DFT results

trigonal Cd2MgTe3 in P3m1 / LDA / formation energy -0.52 eV/atom
cubic ordered Na0.75Li0.25H in Pm-3m / PBEsol / formation energy -0.23 eV/atom